Simulation summary

With DFT (PBEsol), we obtain for Mo_2 on TiN(111) with the next N plane completely substituted by NH groups (most favorable adsorption geometry found, cluster unreacted with the surface) (remark: the same calculation in r2SCAN+rVV10 missed its lab check; rests on an intact structure that is metastable against reacting with the surface; an idealized termination) an energy released per atom when isolated adatoms aggregate into the cluster (positive if exothermic) of 0.11 eV, an energy to remove one atom from the cluster as an isolated adatom of 0.23 eV, a per-atom energy with the bulk metal as zero of 2.84 eV and an average energy per atom needed to remove all atoms of the cluster from the surface to vacuum as free atoms of 4.28 eV.

With r2SCAN+rVV10, we obtain for Ag_4 on fully CH3-terminated Si(111) (one CH3 on each top Si atom) (most favorable adsorption geometry found, cluster unreacted with the surface) (remark: this method missed its lab check) an energy released per atom when isolated adatoms aggregate into the cluster (positive if exothermic) of 1.20 eV, an energy to remove one atom from the cluster as an isolated adatom of 2.02 eV, a per-atom energy with the bulk metal as zero of 1.72 eV, an average energy per atom needed to remove all atoms of the cluster from the surface to vacuum as free atoms of 1.45 eV and a fragmentation energy, N → 2 + 2 atoms, both fragments adsorbed of 1.32 eV.